First-principles data

Formula & System & Method & Remark & ⁶⁷Zn C_Q [MHz] \\
\hline
melt-quenched amorphous InGaZnO$_4$ (quench rate 270 K/ps) & Zn atom (bonded to 4 O; 2.00 Å from the defect) at an O vacancy (charge +2; the missing O was bonded to 2 In and 1 Zn; nearest metals Zn at 2.0 Å, In at 2.5 Å, In at 2.6 Å, Zn at 2.8 Å and Zn at 3.0 Å) & HSE06 on r²SCAN geometries & such values missed their lab check; a learned potential made the glass; includes a lasting rearrangement of the glass & 12.7 \\